{"formula": "monoclinic SnHgAg2Te3S(010) surface", "sg": "Cm", "xc": "r2SCAN+rVV10", "surface formation energy [J/m²]": 0.42}
{"formula": "hexagonal Fe6Ge2Si(20-21) surface", "sg": "P-62m", "xc": "r²SCAN", "surface formation energy [J/m²]": 1.66}
{"formula": "Cs3BAsP", "sg": "Cc", "case": "(110) surface", "xc": "r²SCAN", "surface formation energy [J/m²]": 0.20}
{"formula": "Zn3BeO4", "sg": "I-42m", "case": "(110) surface", "xc": "r²SCAN", "surface formation energy [J/m²]": 1.22}
{"formula": "rhombohedral Cu3CaS3(11-23) surface", "sg": "R-3", "xc": "r²SCAN", "surface formation energy [J/m²]": 0.37}
{"formula": "rhombohedral Ag3NSeO3(11-20) surface", "sg": "R3c", "xc": "r2SCAN+rVV10", "surface formation energy [J/m²]": 0.65}
{"formula": "AgHg2InSe4", "sg": "Cm", "case": "(31-3) surface", "xc": "r2SCAN+rVV10", "surface formation energy [J/m²]": 0.35}
{"formula": "tetragonal PdNiTe(100) surface", "sg": "P4/nmm", "case": "NM calculation", "xc": "r²SCAN", "surface formation energy [J/m²]": 0.42}
{"formula": "tetragonal Ti4N5(100) surface", "sg": "I4/m", "xc": "r²SCAN", "surface formation energy [J/m²]": 1.47}
{"formula": "monoclinic RuYCaSrO6(11-3) surface", "sg": "Pc", "xc": "r²SCAN", "surface formation energy [J/m²]": 1.31}
{"formula": "cubic MnZn3Se4(331) surface", "sg": "P-43m", "xc": "r2SCAN+rVV10", "surface formation energy [J/m²]": 0.71}
{"formula": "Sc4Zn3Ga", "sg": "Im-3m", "case": "(100) surface", "xc": "r²SCAN", "surface formation energy [J/m²]": 1.66}
{"formula": "tetragonal SnCdAg2Te4(211) surface", "sg": "I-42m", "xc": "r²SCAN", "surface formation energy [J/m²]": 0.32}
{"formula": "orthorhombic PbAg3F6(001) surface", "sg": "Cmmm", "xc": "r²SCAN", "surface formation energy [J/m²]": 0.25}
{"formula": "ScIn3S6", "sg": "I41/amd", "case": "(001) surface", "xc": "r²SCAN", "surface formation energy [J/m²]": 0.22}
{"formula": "Ca2AgTaO6", "sg": "P21/m", "case": "(12-1) surface", "xc": "r²SCAN", "surface formation energy [J/m²]": 1.04}
{"formula": "cubic nickelous oxide(100) surface", "xc": "r²SCAN", "surface formation energy [J/m²]": 1.13}
{"formula": "CsCl-type AlGd(310) surface", "sg": "Pm-3m", "xc": "r²SCAN", "surface formation energy [J/m²]": 1.31}
{"formula": "hexagonal MnCsH3(11-20) surface", "sg": "P63/mmc", "xc": "r²SCAN", "surface formation energy [J/m²]": 0.29}
{"formula": "LuAsO4", "sg": "I41/a", "case": "(001) surface", "xc": "r²SCAN", "surface formation energy [J/m²]": 0.93}
{"formula": "monoclinic W2PbO8(011) surface", "sg": "P2/c", "xc": "r²SCAN", "surface formation energy [J/m²]": 0.43}
{"formula": "monoclinic ScEr3S6(10-2) surface", "sg": "P21/m", "xc": "r2SCAN+rVV10", "surface formation energy [J/m²]": 0.90}
{"formula": "monoclinic Al4BaO7(100) surface", "sg": "C2/c", "xc": "r²SCAN", "surface formation energy [J/m²]": 1.27}
{"formula": "triclinic Ti3MgLa4O12(1-12) surface", "sg": "P-1", "xc": "r²SCAN", "surface formation energy [J/m²]": 1.23}